Q: What does HISS give for the Si dangling bond with one Ge, one O and one Si neighbour near the interface of HfO2/SiO2 on (001)-oriented Si0.75Ge0.25 strained to Si (0.6 Å into the Si0.75Ge0.25 from interface 1, the upper (001) face of Si0.75Ge0.25 against SiO2, total charge 0, reaction: Si-H + H2S → Si-SH + H2) (remark: one path at one site in one model; an end point may not be fully relaxed; the products have a lower arrangement; not checked against measurements)?
A: The energy of the final state relative to the neutral passivated site alone and H2S in the gas is 0.38 eV.